| Crystal | Symmetry | Case | Theory | Remark | Result |
|---|---|---|---|---|---|
| ordered Zr0.5Ti0.5C | Pmmn | - | WC | - | density of states N(E) averaged over approximately EF ± 0.2 eV 0.154 states/eV per atom |
| intermetallic MnPtNi2 | Pmm2 | - | PBEsol | - | density of states N(E) averaged over approximately EF ± 0.2 eV 1.093 states/eV per atom; mean Fermi speed 2.358 10⁵ m/s; spin polarization around the Fermi energy -10.84 %; largest atomic spin magnetic moment 3.433 Bohr magnetons |
| half-Heusler NiErSb | - | biaxially strained by -1.5% in the (001) plane | PBEsol | doubtful | density of states N(E) averaged over approximately EF ± 0.2 eV 2.596 states/eV per atom; strain energy Es 6.123 meV atom⁻¹ |
| NbTiS4 | - | sheet, on the lattice of NbWS4 | r2SCAN | - | density of states N(E) averaged over approximately EF ± 0.2 eV 0.195 states/eV per atom; spin polarization around the Fermi energy 88.59 %; largest atomic spin magnetic moment 0.336 Bohr magnetons |
| WPCl | P-6m2 | at 0.5 GPa | r2SCAN+rVV10 | - | density of states N(E) averaged over approximately EF ± 0.2 eV 0.587 states/eV per atom |
| As2Te | P4/nmm | - | LDA | - | density of states N(E) averaged over approximately EF ± 0.2 eV 0.286 states/eV per atom |
| intermetallic Fe2PtPdNi4 | Pmmm | - | WC | - | density of states N(E) averaged over approximately EF ± 0.2 eV 0.801 states/eV per atom; spin polarization around the Fermi energy -61.17 %; largest atomic spin magnetic moment 3.003 Bohr magnetons |
| InB2As3 | Fmm2 | - | r2SCAN | doubtful | density of states N(E) averaged over approximately EF ± 0.2 eV 0.080 states/eV per atom |